Calculated properties

* Hf1 In1 Se2 (R-3m): SCAN calculated E_gap 0.0 eV
* Sn1 Te4 Ti1 (P2/m): HSE06 calculated E_gap 0.0 eV
* LiSnAs (R-3m): HSE06 calculated E_gap 0.0 eV
* ordered KAlS1.5Te0.5 (C2), fixed Ag2Al2S3Te cell: MGGAC calculated E_gap 3.3 eV
* B1 Cu4 Ni2 Ti2 (I4/mmm), fixed Ti2Rh4Ni2B cell: HSE06 calculated E_gap 0.0 eV
* Cu1 Pd2 Sn1 (Fm-3m), under 4 GPa pressure: HSE06 calculated E_gap 0.0 eV
* Co3 Mo1 Si4 (R3): BLYP calculated E_gap 0.0 eV
* O3 Sr2 Y1 (P-3m1), 17% unlike-species pairs, P3m1 ordering: HSE06 calculated E_gap 0.0 eV
* SnZnSe2 (I-42d): HSE06@PBE calculated E_gap 1.1 eV
* Ga4Al3P2As5 (Imm2), at 2 GPa: PBEsol calculated E_gap 1.2 eV
* C1 O2 V6 (P-31m): HISS calculated E_gap 0.0 eV
* In4 N3 P1 (Cm): HSE06 calculated E_gap 0.0 eV